Computed values

When InSiP (R3m) is calculated with PET-OMat-S (machine-learned potential), the bulk modulus is 65 GPa. We ran PET-MAD-S 1.6 (machine-learned potential) on Al5CuSe6S2 (R3m) and found that its shear modulus (Hill average) is 39.03 GPa, its Young's modulus (Hill average) is 100.9 GPa, its elastic constant C11 is 141.2 GPa, its elastic constant C12 is 52.66 GPa, its elastic constant C13 is 45.05 GPa and its elastic constant C33 is 163.3 GPa. When Mo3Pt2 (P6_3/mmc) is calculated with HSE06, the calculated band gap is 0.00 eV. We ran HSE06 on Cs3NbO4 (Imm2) (+0.75% biaxial strain in the (001) plane) and found that its calculated smallest direct gap is 4.759 eV, its energy relative to the unstrained cell is 0.222 meV/atom and its mean in-plane stress, positive in tension is 0.302 GPa.